Simulation summary

According to DFT-r2SCAN, Cs2PtH6 (Fm-3m) has a VB1–VB2 splitting of 0.00 eV.
At the DFT-r2SCAN level, NaPaGeO5 (C2/c) shows a VB1–VB2 splitting of 0.23 eV.
At the DFT-r2SCAN level, BaMgSiS4 (P2_1/m) shows a VB1–VB2 splitting of 0.72 eV.
At the DFT-r2SCAN level, FrF3 (P2_12_12_1) shows a VB1–VB2 splitting of 0.00 eV.
According to DFT-r2SCAN, Pr4O4(AsO4)Br (P4_2/m) has a VB1–VB2 splitting of 0.00 eV.
At the r2SCAN+rVV10 level, C15H8Cl4N2O (P-1) shows a VB1–VB2 splitting of 0.09 eV.
According to DFT-r2SCAN, ErTmO2Se (P21/m) has a VB1–VB2 splitting of 0.10 eV.
At the r2SCAN+rVV10 level, MgAl2TeSe3 (P1) shows a VB1–VB2 splitting of 0.35 eV.